Relaxed structures from a DFT study of these cases:
- an O vacancy with added F near the interface of orthorhombic Hf0.5Zr0.5O2(100) on amorphous SiO2
- an O vacancy near the interface of orthorhombic Hf0.5Zr0.5O2(100) on amorphous SiO2

They can include metastable forms and reference structures, such as a clean host or a free molecule. Learned potentials proposed many of the starting structures, and made any amorphous part.

A periodic cell (FHf25O173Si37Zr25, charge +1), relaxed in r2SCAN:
261
Lattice="11.3069 0 0 0.0483 11.343 0 0 0 25.8547" pbc="T T T"
O 9.685 7.998 0.012
O 11.192 10.274 0.031
O 6.734 1.071 0.155
O 2.878 6.013 0.156
O 4.944 7.65 0.219
O 9.312 1.89 0.285
O 0.349 6.791 0.31
O 7.265 8.845 0.252
O 4.877 4.121 0.396
O 2.45 10.93 0.373
Zr 2.42 1.85 0.955
Zr 9.114 4.13 0.95
Hf 1.095 4.986 0.955
Hf 3.56 9.313 1.067
Zr 11.297 8.613 1.195
Zr 4.646 5.843 1.298
Zr 6.838 10.698 1.276
Hf 10.468 0.617 1.438
Hf 5.909 2.784 1.359
Hf 8.229 7.406 1.405
O 8.803 10.747 1.739
O 4.253 1.598 1.771
O 10.92 3.695 1.824
O 6.596 6.204 1.858
O 1.868 8.449 1.875
O 7.689 3.326 2.427
O 2.03 3.417 2.439
O 5.318 10.09 2.4
O 0.943 1.096 2.458
O 8.898 5.616 2.583
O 9.913 7.934 2.563
O 6.485 1.028 2.744
O 3.2 5.59 2.659
O 4.166 7.919 2.656
O 11.042 10.243 2.687
O 0.7 6.132 2.929
O 5.287 4.039 2.999
O 7.485 8.689 2.963
O 3.013 10.726 3.024
O 9.79 1.627 3.109
Zr 4.599 0.516 3.621
Zr 0.263 2.861 3.62
Zr 2.427 7.337 3.621
Zr 7.062 5.123 3.653
Zr 9.274 9.707 3.725
Hf 7.951 1.822 4.021
Hf 3.43 4.087 4.022
Hf 10.309 6.31 4.017
Hf 5.652 8.598 3.962
Hf 1.261 10.892 3.984
O 3.494 1.995 4.454
O 10.333 4.248 4.515
O 5.823 6.539 4.468
O 1.244 8.802 4.496
O 8.094 11.11 4.525
O 0.511 1.292 5.035
O 5.068 10.347 5.031
O 7.297 3.565 5.064
O 2.756 5.823 5.127
O 9.573 8.101 5.06
O 1.681 3.565 5.237
O 8.472 5.839 5.222
O 6.183 1.306 5.338
O 3.944 8.093 5.263
O 10.717 10.393 5.275
O 4.688 4.26 5.718
O 0.188 6.529 5.72
O 6.965 8.819 5.675
O 2.478 11.091 5.718
O 9.169 2.025 5.762
Zr 2.311 1.811 6.292
Zr 9.111 4.093 6.303
Zr 4.578 6.356 6.285
Zr 0.08 8.641 6.274
Zr 6.857 10.9 6.292
Hf 10.37 0.644 6.614
Hf 8.127 7.437 6.593
Hf 3.656 9.689 6.615
Hf 5.863 2.889 6.667
Hf 1.368 5.144 6.663
O 6.434 6.241 7.112
O 1.933 8.566 7.131
O 4.143 1.748 7.189
O 10.954 3.983 7.17
O 8.685 10.845 7.176
O 0.829 1.141 7.61
O 9.895 7.969 7.649
O 7.628 3.446 7.731
O 3.151 5.666 7.706
O 5.408 10.246 7.666
O 8.785 5.702 7.85
O 11.044 10.229 7.833
O 1.997 3.404 7.95
O 4.286 7.992 7.871
O 6.535 1.17 7.99
O 7.517 8.576 8.334
O 9.768 1.764 8.434
O 5.241 3.965 8.433
O 0.756 6.278 8.351
O 3.067 10.828 8.382
Zr 6.944 5.238 8.918
Zr 2.51 7.449 8.885
Zr 9.222 9.756 8.891
Zr 4.749 0.654 8.971
Zr 0.177 2.901 8.961
Hf 1.22 10.846 9.149
Hf 10.212 6.445 9.184
Hf 5.705 8.724 9.294
Hf 7.934 1.948 9.358
Hf 3.425 4.061 9.353
O 5.695 6.626 9.695
O 1.214 8.787 9.657
O 10.307 4.378 9.829
O 3.529 1.986 9.998
O 8.29 11.297 9.986
O 0.629 1.229 10.13
O 9.609 8.178 10.247
O 2.729 5.846 10.274
O 5.162 10.479 10.269
O 7.298 3.725 10.431
O 8.41 6.004 10.413
O 10.717 10.401 10.372
O 6.189 1.477 10.648
O 1.597 3.567 10.645
O 3.892 8.226 10.559
O 11.314 6.572 11.026
O 7.027 8.97 10.955
O 4.656 4.314 11.071
O 2.268 10.855 11.137
O 9.169 2.233 11.158
Zr 2.186 1.571 11.522
Zr 9.046 4.307 11.5
Zr 4.463 6.426 11.461
Zr 0.146 8.691 11.452
Hf 10.001 0.438 11.672
Zr 6.756 10.982 11.693
Hf 8.247 7.589 11.845
Hf 1.241 5.297 11.857
Hf 5.908 3.065 12.115
O 6.397 6.41 12.175
O 1.836 8.247 12.313
Hf 3.366 9.525 12.312
O 10.867 4.026 12.534
O 0.266 1.505 12.645
O 8.482 11.135 12.615
O 3.015 5.828 12.858
O 9.902 8.212 12.903
O 3.478 1.026 12.989
O 8.788 5.84 13.018
O 10.998 10.363 12.96
O 5.172 10.412 13.105
O 6.1 1.292 13.162
O 4.62 7.78 13.197
O 1.906 3.301 13.28
O 7.446 3.836 13.253
Si 0.295 2.907 13.411
O 7.302 8.33 13.548
O 4.549 3.445 13.614
Si 6.113 7.286 13.582
Si 4.802 0.528 13.791
O 0.797 5.878 13.793
Si 10.35 9.315 14.024
Si 7.796 5.19 14.144
O 2.711 9.891 14.188
Si 2.277 6.146 14.337
Si 3.168 3.535 14.396
O 6.489 6.069 14.638
O 11.091 2.741 14.902
O 0.305 8.755 14.858
O 9.214 9.643 15.139
O 2.873 4.903 15.204
O 2.538 7.46 15.216
Si 1.888 8.949 15.186
O 4.769 0.689 15.426
O 2.851 2.377 15.506
O 8.667 4.996 15.507
O 0.392 0.294 15.975
Si 11.122 1.765 16.166
Si 4.103 1.841 16.372
O 5.067 3.166 16.543
O 9.48 7.382 16.493
O 9.556 1.597 16.586
Si 9.214 8.989 16.629
Si 9.377 5.798 16.716
O 1.811 9.555 16.718
O 10.817 5.038 16.98
Si 0.574 10.491 17.156
O 7.51 3.093 17.321
O 0.542 2.618 17.355
O 7.794 9.217 17.43
O 10.46 9.711 17.403
Si 8.614 2.071 17.756
Si 6.024 3.606 17.758
O 3.689 1.413 17.889
Si 11.221 3.913 18.023
O 6.138 5.174 18.142
O 8.699 5.496 18.148
O 0.818 0.02 18.495
F 9.733 3.097 18.635
O 8.112 0.921 18.699
Si 7.097 8.921 18.893
Si 7.379 5.807 19.019
O 5.595 2.747 19.051
O 7.39 7.384 19.249
O 5.49 9.04 19.187
Si 4.281 1.842 19.356
O 0.576 4.348 19.37
O 1.272 6.895 19.685
O 7.812 9.945 19.928
Si 8.472 0.035 20.027
O 0.591 9.381 20.035
Si 0.349 10.957 19.976
O 4.756 0.531 20.142
O 10.096 11.261 20.097
O 3.318 2.655 20.389
O 7.49 5.06 20.435
Si 1.153 5.454 20.408
O 3.106 8.698 20.41
Si 1.563 8.235 20.568
Si 4.712 8.773 20.614
O 2.62 5.067 20.892
O 1.014 0.449 21.134
O 5.085 4.385 21.185
O 7.993 0.904 21.264
O 5.234 7.426 21.346
Si 3.583 3.904 21.433
Si 4.706 0.149 21.726
Si 6.583 4.62 21.708
O 0.174 5.53 21.685
O 5.082 9.922 21.697
O 1.058 7.953 22.082
O 7.212 3.249 22.255
O 3.276 0.413 22.358
Si 7.243 1.658 22.454
Si 1.709 0.662 22.57
O 5.763 1.034 22.566
O 6.511 5.761 22.849
Si 0.45 6.644 22.85
Si 5.48 7.018 22.905
O 3.393 3.683 23.026
O 1.414 2.151 23.131
O 4.092 6.681 23.639
O 10.396 6.795 23.689
O 6.183 8.221 23.748
O 1.235 10.933 23.672
O 8.111 1.403 23.791
O 1.627 6.225 23.849
Si 2.517 2.864 24.135
Si 2.837 6.957 24.669
O 3.312 1.736 24.953
O 2.668 8.488 25.151
Si 7.934 1.91 25.295
Si 10.19 6.455 25.282
Si 5.883 8.681 25.256
Si 1.142 11.107 25.265
O 1.875 3.599 25.48
O 10.688 4.809 25.522
O 7.44 3.414 25.636
O 5.21 10.109 25.627
O 0.595 1.235 25.779
O 8.64 5.909 25.818

A periodic cell (FHf25O173Si37Zr25, net moment 1 μB), relaxed in r2SCAN:
261
Lattice="11.3069 0 0 0.0483 11.343 0 0 0 25.8547" pbc="T T T"
O 9.688 7.998 0.018
O 11.196 10.265 0.029
O 6.738 1.068 0.144
O 2.883 6.011 0.15
O 4.947 7.645 0.218
O 7.268 8.845 0.248
O 9.317 1.889 0.278
O 0.357 6.796 0.306
O 4.883 4.126 0.382
O 2.452 10.93 0.37
Zr 2.415 1.849 0.961
Zr 9.114 4.133 0.955
Hf 1.101 4.992 0.971
Hf 3.564 9.32 1.085
Zr 11.299 8.611 1.207
Zr 4.647 5.839 1.305
Zr 6.84 10.7 1.279
Hf 10.467 0.616 1.441
Hf 5.907 2.786 1.353
Hf 8.228 7.407 1.41
O 8.803 10.748 1.73
O 4.252 1.599 1.759
O 10.92 3.695 1.82
O 6.598 6.203 1.852
O 1.873 8.446 1.868
O 7.685 3.325 2.418
O 2.024 3.415 2.429
O 5.315 10.086 2.396
O 0.943 1.095 2.455
O 3.182 5.588 2.646
O 8.897 5.617 2.579
O 9.91 7.934 2.568
O 6.481 1.028 2.731
O 4.166 7.913 2.657
O 11.039 10.244 2.686
O 0.692 6.133 2.921
O 5.28 4.05 2.98
O 7.482 8.692 2.955
O 3.012 10.72 3.012
O 9.788 1.627 3.101
Zr 4.6 0.517 3.624
Zr 0.258 2.861 3.626
Zr 2.428 7.338 3.631
Zr 7.062 5.125 3.657
Zr 9.274 9.706 3.737
Hf 7.947 1.82 4.021
Hf 3.425 4.088 4.02
Hf 10.306 6.31 4.026
Hf 5.653 8.597 3.969
Hf 1.261 10.891 3.989
O 3.486 1.996 4.43
O 10.328 4.246 4.505
O 5.823 6.538 4.458
O 1.238 8.801 4.485
O 8.086 11.108 4.512
O 0.506 1.292 5.035
O 5.063 10.346 5.027
O 7.292 3.564 5.053
O 2.751 5.821 5.118
O 9.568 8.103 5.062
O 1.675 3.566 5.221
O 8.471 5.837 5.219
O 6.18 1.306 5.315
O 3.943 8.088 5.257
O 10.719 10.394 5.273
O 4.683 4.26 5.702
O 0.186 6.53 5.714
O 6.962 8.818 5.668
O 2.475 11.088 5.707
O 9.164 2.018 5.752
Zr 2.307 1.815 6.296
Zr 9.106 4.087 6.312
Zr 4.568 6.353 6.295
Zr 0.077 8.644 6.287
Zr 6.85 10.905 6.298
Hf 10.369 0.643 6.63
Hf 8.119 7.436 6.601
Hf 3.648 9.687 6.621
Hf 5.854 2.884 6.664
Hf 1.363 5.141 6.668
O 4.146 1.733 7.143
O 6.428 6.238 7.102
O 1.933 8.542 7.112
O 10.946 3.979 7.159
O 8.686 10.829 7.157
O 0.835 1.145 7.62
O 9.894 7.962 7.646
O 7.62 3.444 7.721
O 3.141 5.673 7.696
O 5.408 10.235 7.659
O 8.773 5.701 7.846
O 11.046 10.232 7.838
O 1.996 3.41 7.921
O 4.283 7.989 7.869
O 6.526 1.173 7.963
O 0.747 6.263 8.35
O 7.512 8.566 8.331
O 9.751 1.755 8.416
O 5.228 3.969 8.414
O 3.054 10.807 8.36
Zr 6.928 5.23 8.921
Zr 2.508 7.44 8.888
Zr 9.217 9.751 8.895
Zr 4.727 0.651 8.97
Zr 0.188 2.891 8.972
Hf 10.204 6.433 9.186
Hf 1.225 10.855 9.187
Hf 7.924 1.931 9.348
Hf 5.699 8.725 9.301
Hf 3.414 4.021 9.377
O 1.188 8.765 9.632
O 5.694 6.628 9.693
O 10.271 4.362 9.811
O 3.491 1.971 9.883
O 8.235 11.274 9.935
O 0.563 1.232 10.156
O 9.604 8.165 10.243
O 2.733 5.848 10.281
O 5.148 10.473 10.278
O 7.287 3.711 10.419
O 8.4 5.994 10.413
O 10.696 10.389 10.375
O 6.169 1.471 10.641
O 1.551 3.605 10.599
O 3.894 8.226 10.559
O 11.311 6.559 11.022
O 7.022 8.954 10.96
O 9.156 2.212 11.145
O 4.668 4.326 11.064
O 2.247 10.78 11.101
Zr 0.163 8.682 11.443
Zr 9.035 4.284 11.487
Zr 4.458 6.432 11.466
Zr 2.184 1.583 11.58
Hf 10.056 0.451 11.681
Zr 6.761 10.975 11.683
Hf 1.248 5.295 11.849
Hf 8.247 7.575 11.842
Hf 5.876 3.045 12.102
O 6.399 6.399 12.174
O 1.849 8.222 12.308
Hf 3.353 9.554 12.311
O 10.865 4.024 12.523
O 8.504 11.127 12.576
O 0.223 1.499 12.727
O 3.022 5.806 12.872
O 9.909 8.195 12.896
O 3.446 0.873 13.037
O 8.786 5.818 13.014
O 11.023 10.338 12.961
O 5.212 10.357 13.123
O 6.082 1.265 13.154
O 4.621 7.754 13.215
O 1.904 3.304 13.293
O 7.433 3.812 13.251
Si 0.289 2.927 13.427
O 4.546 3.41 13.632
Si 6.116 7.267 13.585
O 7.316 8.299 13.564
Si 4.811 0.47 13.801
O 0.797 5.86 13.802
Si 10.355 9.296 14.013
Si 7.79 5.166 14.131
O 2.704 9.855 14.208
Si 2.278 6.125 14.344
Si 3.164 3.521 14.402
O 6.487 6.043 14.639
O 11.113 2.8 14.938
O 0.291 8.732 14.876
O 9.213 9.64 15.124
O 2.875 4.886 15.22
O 2.522 7.431 15.246
Si 1.877 8.92 15.198
O 4.789 0.662 15.442
O 2.853 2.356 15.513
O 8.669 4.985 15.501
O 0.399 0.307 15.974
Si 11.139 1.783 16.166
Si 4.11 1.819 16.367
O 5.07 3.148 16.544
O 9.473 7.381 16.495
O 9.569 1.607 16.583
Si 9.207 8.99 16.612
Si 9.373 5.794 16.704
O 1.791 9.544 16.729
O 10.816 5.043 16.985
Si 0.562 10.495 17.148
O 7.513 3.087 17.324
O 0.549 2.619 17.378
O 7.784 9.216 17.415
O 10.44 9.725 17.396
Si 8.624 2.071 17.752
Si 6.025 3.596 17.753
O 3.698 1.401 17.892
Si 11.222 3.919 18.026
O 6.133 5.166 18.136
O 8.694 5.493 18.139
O 0.797 0.026 18.492
F 9.732 3.1 18.639
O 8.131 0.916 18.694
Si 7.093 8.92 18.878
Si 7.374 5.804 19.006
O 5.6 2.745 19.054
O 7.379 7.381 19.234
O 5.487 9.043 19.186
Si 4.286 1.839 19.355
O 0.566 4.357 19.378
O 1.28 6.898 19.689
O 7.815 9.938 19.915
Si 8.472 0.029 20.025
O 0.598 9.382 20.027
Si 0.347 10.959 19.976
O 4.764 0.533 20.148
O 10.093 11.25 20.127
O 3.322 2.654 20.387
O 7.486 5.063 20.427
Si 1.152 5.459 20.413
O 3.11 8.701 20.418
Si 1.566 8.24 20.57
Si 4.718 8.776 20.617
O 2.618 5.062 20.892
O 1.019 0.448 21.131
O 5.082 4.389 21.184
O 7.971 0.893 21.257
O 5.242 7.429 21.345
Si 3.582 3.901 21.435
Si 4.708 0.151 21.732
Si 6.582 4.621 21.701
O 0.174 5.541 21.688
O 5.09 9.925 21.699
O 1.051 7.964 22.081
O 7.211 3.247 22.239
O 3.274 0.408 22.356
Si 7.24 1.658 22.453
Si 1.708 0.663 22.572
O 5.758 1.038 22.576
O 6.517 5.762 22.843
Si 0.452 6.654 22.856
Si 5.484 7.019 22.907
O 3.392 3.679 23.026
O 1.413 2.154 23.125
O 4.096 6.677 23.634
O 10.399 6.801 23.693
O 6.185 8.221 23.749
O 1.232 10.934 23.67
O 8.117 1.409 23.783
O 1.636 6.234 23.841
Si 2.513 2.864 24.14
Si 2.845 6.961 24.672
O 3.306 1.731 24.948
O 2.68 8.493 25.144
Si 7.938 1.91 25.293
Si 10.195 6.457 25.289
Si 5.883 8.68 25.26
Si 1.143 11.103 25.267
O 1.874 3.6 25.481
O 10.692 4.815 25.525
O 7.444 3.414 25.627
O 5.21 10.108 25.626
O 0.593 1.231 25.775
O 8.641 5.91 25.814

A periodic cell (FHf25O173Si37Zr25, charge -1), relaxed in r2SCAN:
261
Lattice="11.3069 0 0 0.0483 11.343 0 0 0 25.8547" pbc="T T T"
O 9.675 8.009 -0.001
O 11.175 10.295 0.033
O 6.719 1.093 0.14
O 2.86 6.026 0.138
O 4.922 7.677 0.229
O 9.29 1.896 0.267
O 0.326 6.789 0.309
O 7.251 8.855 0.274
O 4.86 4.128 0.399
O 2.436 10.943 0.361
Zr 2.423 1.861 0.931
Zr 9.105 4.133 0.932
Hf 1.084 4.977 0.908
Hf 3.546 9.322 1.052
Zr 11.293 8.623 1.175
Hf 5.91 2.796 1.348
Zr 4.634 5.86 1.276
Zr 6.83 10.725 1.253
Hf 10.459 0.633 1.424
Hf 8.232 7.412 1.4
O 8.792 10.757 1.73
O 4.253 1.605 1.763
O 10.914 3.696 1.806
O 6.588 6.209 1.842
O 1.856 8.462 1.878
O 0.937 1.109 2.449
O 7.69 3.339 2.419
O 2.03 3.437 2.417
O 5.329 10.104 2.395
O 8.896 5.627 2.576
O 9.92 7.942 2.552
O 6.486 1.046 2.732
O 3.221 5.609 2.662
O 4.156 7.946 2.656
O 11.036 10.256 2.678
O 0.707 6.135 2.928
O 5.293 4.036 3.001
O 7.494 8.673 2.976
O 3.013 10.74 3.013
O 9.786 1.639 3.099
Zr 4.6 0.529 3.61
Zr 0.269 2.875 3.604
Zr 7.06 5.136 3.643
Zr 2.422 7.348 3.617
Zr 9.272 9.714 3.718
Hf 7.951 1.836 4.013
Hf 3.434 4.101 4.014
Hf 10.314 6.318 4.007
Hf 5.653 8.611 3.955
Hf 1.258 10.906 3.973
O 3.492 2.007 4.439
O 10.334 4.256 4.501
O 5.822 6.549 4.457
O 1.246 8.817 4.491
O 8.093 11.121 4.511
O 0.51 1.307 5.022
O 5.069 10.36 5.022
O 7.3 3.579 5.055
O 2.759 5.836 5.124
O 9.578 8.112 5.051
O 1.683 3.579 5.223
O 8.476 5.85 5.215
O 6.185 1.319 5.324
O 3.948 8.105 5.259
O 10.72 10.406 5.267
O 4.688 4.271 5.71
O 0.192 6.54 5.71
O 6.965 8.831 5.67
O 2.48 11.104 5.705
O 9.169 2.035 5.753
Zr 2.313 1.825 6.284
Zr 9.115 4.106 6.299
Zr 4.582 6.37 6.285
Zr 0.081 8.655 6.272
Zr 6.861 10.914 6.286
Hf 10.373 0.657 6.61
Hf 8.131 7.448 6.589
Hf 3.659 9.704 6.61
Hf 5.869 2.903 6.661
Hf 1.375 5.158 6.66
O 6.44 6.248 7.099
O 1.936 8.581 7.123
O 4.148 1.756 7.172
O 10.96 3.996 7.156
O 8.69 10.851 7.16
O 0.836 1.152 7.592
O 9.901 7.976 7.639
O 7.636 3.458 7.72
O 3.158 5.682 7.699
O 5.413 10.26 7.652
O 8.788 5.715 7.845
O 11.046 10.243 7.828
O 2.004 3.418 7.936
O 4.289 8.007 7.86
O 6.543 1.186 7.971
O 0.761 6.289 8.341
O 7.521 8.585 8.319
O 9.777 1.775 8.421
O 5.247 3.972 8.419
O 3.073 10.84 8.372
Zr 6.95 5.247 8.923
Zr 2.517 7.465 8.89
Zr 9.224 9.767 8.892
Zr 4.762 0.673 8.966
Zr 0.188 2.915 8.96
Hf 1.23 10.853 9.15
Hf 10.22 6.45 9.188
Hf 5.71 8.735 9.293
Hf 7.944 1.959 9.358
Hf 3.432 4.072 9.36
O 1.21 8.796 9.645
O 5.701 6.638 9.676
O 10.312 4.383 9.817
O 3.541 1.998 9.986
O 8.281 11.304 9.954
O 0.653 1.244 10.105
O 9.615 8.187 10.232
O 5.174 10.497 10.248
O 2.732 5.861 10.264
O 7.314 3.736 10.417
O 8.422 6.008 10.413
O 10.719 10.42 10.369
O 3.901 8.243 10.545
O 6.197 1.491 10.627
O 1.619 3.579 10.634
O 7.035 8.979 10.935
O 4.671 4.335 11.048
O 11.319 6.577 11.022
O 2.263 10.86 11.133
O 9.175 2.235 11.151
Zr 2.199 1.58 11.531
Zr 9.054 4.315 11.521
Zr 4.455 6.445 11.461
Zr 0.146 8.703 11.458
Hf 10.02 0.447 11.688
Zr 6.754 10.993 11.684
Hf 8.248 7.592 11.848
Hf 1.244 5.303 11.874
Hf 5.918 3.083 12.124
O 6.389 6.425 12.152
O 1.844 8.254 12.289
Hf 3.354 9.547 12.358
O 10.893 4.021 12.507
O 0.302 1.515 12.597
O 8.483 11.134 12.586
O 3.016 5.855 12.854
O 9.902 8.221 12.88
O 3.494 0.993 12.973
O 8.783 5.843 13.02
O 10.992 10.361 12.957
O 6.101 1.297 13.135
O 5.193 10.409 13.098
O 7.46 3.85 13.235
O 4.622 7.793 13.194
O 1.918 3.301 13.29
Si 0.298 2.899 13.425
O 7.298 8.332 13.528
O 4.55 3.46 13.573
Si 6.114 7.283 13.576
Si 4.822 0.524 13.8
O 0.808 5.885 13.791
Si 10.34 9.311 14.033
Si 7.817 5.186 14.184
O 2.695 9.888 14.208
Si 3.191 3.54 14.41
Si 2.282 6.161 14.356
O 6.48 6.062 14.614
O 11.012 2.685 14.844
O 0.304 8.728 14.821
O 9.187 9.614 15.112
O 2.916 4.923 15.189
O 2.531 7.482 15.229
Si 1.856 8.968 15.234
O 4.792 0.661 15.418
O 2.941 2.376 15.496
O 8.662 5 15.529
O 0.329 0.297 15.946
Si 11.05 1.793 16.214
Si 4.169 1.832 16.398
O 9.432 7.357 16.468
O 5.17 3.101 16.596
Si 9.156 8.956 16.615
O 9.55 1.673 16.692
O 1.732 9.597 16.739
Si 9.425 5.762 16.768
O 10.851 5.051 17.008
O 0.644 2.68 17.231
Si 0.46 10.538 17.153
O 7.623 2.999 17.409
O 7.717 9.195 17.363
O 10.404 9.662 17.382
Si 6.177 3.476 17.83
O 3.701 1.362 17.883
Si 10.957 3.725 18.041
Si 8.956 2.367 18.166
O 6.167 5.059 18.241
O 8.715 5.511 18.195
O 0.595 0.075 18.508
O 8.565 0.806 18.686
Si 7.068 8.914 18.851
O 5.623 2.631 19.104
Si 7.389 5.783 19.056
O 7.344 7.376 19.177
O 5.456 9.012 19.184
Si 4.284 1.778 19.359
O 0.476 4.233 19.357
F 8.604 2.986 19.69
O 1.212 6.798 19.659
O 0.82 9.36 19.885
O 7.777 9.928 19.875
Si 0.333 10.877 20.003
Si 8.619 11.307 20.023
O 4.66 0.428 20.143
Si 1.056 5.33 20.342
O 3.336 2.597 20.409
O 10.114 10.891 20.449
Si 1.586 8.123 20.511
O 3.163 8.46 20.457
O 7.468 5.238 20.567
Si 4.747 8.691 20.622
O 2.539 4.997 20.879
O 1.077 0.403 21.101
O 5.053 4.415 21.163
O 7.981 0.78 21.273
Si 3.564 3.887 21.393
O 5.355 7.383 21.369
Si 4.691 0.083 21.727
Si 6.55 4.611 21.721
O 0.138 5.48 21.682
O 5.044 9.85 21.724
O 0.984 7.938 22.016
O 7.15 3.21 22.224
O 3.288 0.354 22.435
Si 7.237 1.617 22.382
Si 1.718 0.626 22.546
O 5.755 0.984 22.54
Si 0.414 6.624 22.792
Si 5.495 6.979 22.929
O 3.396 3.68 23.009
O 6.429 5.658 22.969
O 1.427 2.115 23.125
O 4.062 6.748 23.634
O 10.376 6.795 23.673
O 1.2 10.924 23.666
O 8.086 1.415 23.765
O 1.588 6.258 23.834
O 6.22 8.172 23.783
Si 2.525 2.856 24.099
Si 2.799 6.978 24.646
O 3.326 1.756 24.961
O 2.627 8.501 25.17
Si 1.125 11.12 25.249
Si 7.916 1.926 25.254
Si 10.179 6.463 25.257
Si 5.882 8.684 25.256
O 1.866 3.599 25.448
O 10.675 4.809 25.499
O 7.429 3.428 25.632
O 5.207 10.116 25.613
O 0.586 1.249 25.773
O 8.635 5.917 25.814
